When interfacial Cu in the Rh(111)/Al2O3(0001) coincidence interface (alpha polymorph of Al2O3, Al-terminated) (energetically preferred site, 0.75 nm² of interface per solute atom, 3:1 surface cells matched at 30°, mismatch strain of -2.2% and -2.2% taken up by Al2O3) is calculated with DFT (r2SCAN) (remark: an idealized interface, with no sites tried inside the Al2O3; the host has moments that may be an artifact), the shortest Cu-O distance from the solute is 2.49 Å, the shortest Cu-Al distance from the solute is 2.53 Å, the shortest Cu-Rh distance from the solute is 2.60 Å, the Bader charge of the Cu solute is 0.18 e and the Voronoi volume of the Cu solute is 13.5 Å³.